{"formula": "Sc3CoIr2", "sg": "No. 164", "xc": "r2SCAN", "theoretical band gap E_g [eV]": 0.00}
{"formula": "Zr2FeZn", "sg": "No. 123", "xc": "r2SCAN", "net spin moment [μ_B/atom]": 0.09}
{"formula": "Ca5Ga6O14", "sg": "No. 36", "xc": "r2SCAN", "single-crystal elastic constant C11 [GPa]": 180, "single-crystal elastic constant C12 [GPa]": 71.6, "single-crystal elastic constant C13 [GPa]": 69.1, "single-crystal elastic constant C22 [GPa]": 187, "single-crystal elastic constant C23 [GPa]": 62.1, "single-crystal elastic constant C33 [GPa]": 181}
{"formula": "CuTa2O6", "sg": "Imm2", "xc": "r2SCAN+U", "average spin moment per Cu atom including induced moments [μ_B]": 1}
{"formula": "Ca3YS4", "sg": "No. 65", "xc": "r2SCAN", "electronic density of states at the Fermi level N(E_F) [per eV per atom]": 0.22}
{"formula": "LaMnPdSi2", "sg": "I-4m2", "xc": "r2SCAN", "mean Bader charge on lanthanum atoms [e]": 1.52, "mean Bader charge on manganese atoms [e]": 0.54, "mean Bader charge on palladium atoms [e]": -0.89, "mean Bader charge on silicon atoms [e]": -0.59}
{"formula": "Ca6PtO8", "sg": "No. 225", "xc": "r2SCAN", "incompressibility [GPa]": 113}
{"formula": "ScMgIn2", "sg": "No. 63", "xc": "r2SCAN", "formation energy [eV atom⁻¹]": -0.38}
{"formula": "Sr2TiNbO6", "sg": "No. 123", "xc": "r2SCAN+U", "Im ε_inter at ħω = 3 eV": 0.11, "Im ε_inter at ħω = 5 eV": 4.2}
{"formula": "Ni2FeSbO6", "sg": "No. 146", "xc": "r2SCAN+U shifted to the HSE06 gap", "refractive index n (λ → ∞)": 2.12, "high-frequency dielectric constant": 4.51, "index of refraction at 589 nm": 2.20, "long-wavelength Δn": 0.027, "optical birefringence at 589 nm": 0.030, "reciprocal dispersive power": 18}
{"formula": "In2Ti3S8", "sg": "C2/m", "xc": "r2SCAN", "formation energy [eV atom⁻¹]": -1.21}
{"formula": "NaSrCrF6", "sg": "No. 14", "xc": "r2SCAN+U", "effective DOS N_v (T = 300 K) [cm^-3]": 1.8e+21, "spacing between the uppermost valence band and the next one of like spin [eV]": 0.00, "depth of the opposite-spin valence-band top below the VBM [eV]": 2.32}
{"formula": "BiIn3Se6", "sg": "No. 11", "xc": "r2SCAN+rVV10", "band gap pressure coefficient [meV/GPa]": -71.8, "theoretical hydrostatic deformation potential of the gap (dE_g/dlnV) [eV]": 2.01, "theoretical direct-gap volume deformation potential a_V [eV]": 1.22, "K [GPa]": 28.0}
{"formula": "Sr3ZnSn3", "sg": "No. 12", "xc": "r2SCAN", "shortest Zn–Sn distance [Å]": 2.78, "distance between nearest tin atoms [Å]": 2.95, "shortest Sr–Sn distance [Å]": 3.39}
{"formula": "Ac2CoScO6", "sg": "C2/m", "xc": "r2SCAN+U", "average volume per atom [Å^3/atom]": 12.5}
{"formula": "TmCoGe2", "sg": "No. 63", "xc": "r2SCAN", "electronic density of states at the Fermi level N(E_F) [per eV per atom]": 0.41}
{"formula": "LaCeAg2O2Se2", "sg": "No. 99", "xc": "r2SCAN", "net spin moment [μ_B/atom]": 0.00}
{"formula": "ZrCrB2", "sg": "No. 38", "xc": "r2SCAN", "abs(C_Q) for Cr [MHz]": 7.65, "highest zero-field quadrupole resonance frequency of the Cr nuclei [MHz]": 3.88}
{"formula": "K3Dy2TmO6", "sg": "C2/m", "xc": "HSE06", "remark": "4f levels left out", "theoretical band gap E_g [eV]": 5.58}
{"formula": "BaDyFe4O7", "sg": "No. 4", "xc": "r2SCAN+U", "b-axis hole mass m_h,b [m_0]": 17, "hole eff. mass (10° from a) [m_0]": 39}
{"formula": "SrCr2O4", "sg": "No. 62", "xc": "HSE06", "highest Cr on-site moment magnitude within atom-centered spheres [μ_B]": 2.48}
{"formula": "Sn2Te3", "sg": "No. 62", "xc": "r2SCAN+rVV10", "average volume per atom [Å^3/atom]": 33.5}
{"formula": "MnFe6Co5", "sg": "Cmmm", "xc": "r2SCAN", "manganese electric field gradient (V_zz) [×10²¹ V/m²]": -0.25, "Mn-site field-gradient asymmetry parameter": 0.69, "abs(C_Q) for Mn [MHz]": 2.00, "highest zero-field quadrupole resonance frequency of the Mn nuclei [MHz]": 0.558}
{"formula": "MnRhGa", "sg": "No. 194", "xc": "r2SCAN", "4p orbital population per Ga atom (occupied states)": 2.4, "centre of gravity of the occupied Ga 4p states with respect to the Fermi energy [eV]": -3.57}